Calculated properties

1. Ba4Bi2O [P21/m, no. 11], V(Bi)⁰ defect (8-fold site), 28-atom supercell, referenced to the pure elements: PBEsol defect formation enthalpy ΔH_f 3.02 eV
2. La2Ni3P4 [P-4m2, no. 115], V(La)⁰ defect, 36-atom supercell, referenced to the pure elements: PET-OMat-S (machine-learned potential) defect formation enthalpy ΔH_f 4.59 eV
3. Ba2ZnGa4Ge3 [P-4m2, no. 115], Ge(Ga)⁰ defect (site 3 of 3), 30-atom supercell, referenced to the pure elements: HSE06 (remark: doubtful: it includes the strain energy of another functional's geometry) defect formation enthalpy ΔH_f 0.33 eV
4. KNdW2O8 [C2/m, no. 12], V(W)⁰ defect (4-fold site), 24-atom supercell, referenced to the pure elements: r²SCAN defect formation enthalpy ΔH_f 13.22 eV
5. Ga3BN2As2 [Cm, no. 8], V(Ga)⁰ defect (site 3 of 3), 32-atom supercell, referenced to the pure elements: PBEsol defect formation enthalpy ΔH_f 0.72 eV
6. BaMgGe [P213, no. 198], Mg(i)⁰ defect, 24-atom supercell, referenced to the pure elements: PBEsol defect formation enthalpy ΔH_f 1.81 eV
7. TiNb2Ru6Al3 [I4/mmm, no. 139], Ru(Nb)⁰ defect, 24-atom supercell, referenced to the pure elements: HSE06 (remark: doubtful: it includes the strain energy of another functional's geometry) defect formation enthalpy ΔH_f 2.91 eV
8. Ba2F2BrI [P4mm, no. 99], V(F)⁰ defect, 24-atom supercell, referenced to the pure elements: SevenNet-l3i5 (machine-learned potential) defect formation enthalpy ΔH_f 4.96 eV
9. InAlP2 [Pmm2, no. 25], V(Al)⁰ defect (site 3 of 3), 24-atom supercell, referenced to the pure elements: HSE06 (remark: doubtful: it includes the strain energy of another functional's geometry) defect formation enthalpy ΔH_f 5.85 eV
10. ZrSn2SSe5 [Cm], neutral S-on-Sn antisite (next to 2 S and 4 Se), 27-atom cell, from the pure elements: SG4 (remark: doubtful: it includes the strain energy of another functional's geometry) defect formation enthalpy ΔH_f 2.28 eV
11. FeCoPtNi [I-4m2, no. 119], Ni(Co)⁰ defect, 32-atom supercell, referenced to the pure elements: SevenNet-l3i5 (machine-learned potential) defect formation enthalpy ΔH_f -0.27 eV
12. WInO4 [Cmmm, no. 65], V(W)⁰ defect, 24-atom supercell, referenced to the pure elements: r²SCAN defect formation enthalpy ΔH_f 6.46 eV
13. Sc4IrCu2In [R-3m, no. 166], V(Ir)⁰ defect, 32-atom supercell, referenced to the pure elements: PET-OMat-S (machine-learned potential) defect formation enthalpy ΔH_f 2.90 eV
14. ZrTaC2 [R-3m, no. 166], V(C)⁰ defect (next to 6 Ta), 32-atom supercell, referenced to the pure elements: HSE06 (remark: doubtful: it includes the strain energy of another functional's geometry) defect formation enthalpy ΔH_f 0.79 eV
15. SnGe8Si3 [Pm, no. 6], V(Si)⁰ defect (site 3 of 3), 24-atom supercell, referenced to the pure elements: HSE06 (remark: doubtful: it includes the strain energy of another functional's geometry) defect formation enthalpy ΔH_f 2.65 eV
16. RaFeTeO6 [P312, no. 149], Fe(i)⁰ defect, 27-atom supercell, referenced to the pure elements: PBEsol (remark: doubtful) defect formation enthalpy ΔH_f 2.82 eV